Calculated properties

Formula & Symmetry & Case & Theory & Frequency of the lowest Γ-point optical mode (negative values denote imaginary frequencies) [cm-1] \\
\hline
LaTeCl & P4/nmm, No. 129 & -2.4% uniaxial strain along [110] & DFT (PBEsol) & 60.98 \\
Ge2Si & I-4m2 & -1% biaxial strain in the (110) plane & rev-vdW-DF2 & 77.39 \\
InCuAl2O4 & P-6m2 & - & DFT (PBE) & 57.47 \\
Ba3HfNb2O9 & P4/mmm & - & MACE-MPA-0 (machine-learned potential) & 59.48 \\
CrMo₂NbN₄ & P-6m2, No. 187 & - & MACE-MPA-0 (machine-learned potential) & 96.11 \\
ZnCaPI & R3m, No. 160 & - & PET-MAD-S 1.6 (machine-learned potential) & 70.35 \\
NiCoFe₂ & R-3m, No. 166 & - & PET-OMat-S (machine-learned potential) & 85.24 \\
AlGaY₂P₄ & Cm, No. 8 & - & PET-OMat-S (machine-learned potential) & 39.35 \\
SiGe & Pmma, No. 51 & +5.4% shear strain between [010] and [100] & GFN1-xTB (tight binding) & 83.07 \\
NbScCa₂O₆ & I4/m, No. 87 & - & SevenNet-l3i5 (machine-learned potential) & -155.7 \\
WPI & - & ultrathin sheet & DFT (PBE) & 68.59 \\
Sn₂Ge₃SiN₈ & Pm, No. 6 & - & PET-MAD-S 1.6 (machine-learned potential) & 70.58 \\
CdI2-type MgCl₂ & - & +1.5% biaxial strain in the (0001) plane, other dimensions held & DFT-LDA & 161.9 \\
WS2 & - & sheet, +0.75% biaxial strain in its plane & PET-MAD-S 1.6 (machine-learned potential) & 258.4 \\
PbSi₂N₄ & Pm, No. 6 & - & MACE-MPA-0 (machine-learned potential) & 41.86 \\
MoWO₆ & Cmm2, No. 35 & - & SevenNet-l3i5 (machine-learned potential) & -26.05 \\
InGaPAs & P3m1 & - & PET-MAD-S 1.6 (machine-learned potential) & 59.54 \\
zincblende BP & F-43m, No. 216 & -3% uniaxial strain along [110], other dimensions held & DFT (PBE) & 808.5 \\
ReSeTe & - & ultrathin sheet & r2SCAN meta-GGA & 104.4 \\
CuAu-type GaInAs₂ & - & - & r2SCAN meta-GGA & 64.50 \\
HfGe₂SiO₈ & P2, No. 3 & - & SevenNet-l3i5 (machine-learned potential) & 113.4 \\
B20 NiSi & - & - & MACE-MPA-0 (machine-learned potential) & 138.1 \\
MgLuIn3Tl3 & P-4m2 & - & PET-OMat-S (machine-learned potential) & 36.15 \\
LiCo2Sn & Fm-3m & - & BLYP & 169.1 \\